DFT results

Compound; Space group; Case; Method; Result
Al4 Ga1 N5; Immm; -; r2SCAN; maximum distance from Ga to its first-shell neighbors 2.080 Å
Mo1 Te4 V1; P-6m2; -4.5% strain applied along the [1-100] axis; r2SCAN+rVV10; "largest on-site spin moment 1.217 μ_B; elastic strain energy 17.33 meV atom⁻¹; uniaxial stress (tension positive) -4.735 GPa"
GaAl2P2Sb; I-4m2; -3.6% uniaxial strain along [001], other dimensions held; DD-RSH-CAM; calculated energy gap 1.53 eV
As1 Ga1 In2 Sb2; P-4m2; under an applied pressure of 8 GPa; r2SCAN; "lattice constant a 4.256 Å; c 18.10 Å; ρ 6.257 g/cm^3; mean nearest-neighbor separation 2.575 Å; shortest Ga–neighbor distance in the first coordination shell 2.562 Å; maximum distance from Ga to its first-shell neighbors 2.570 Å"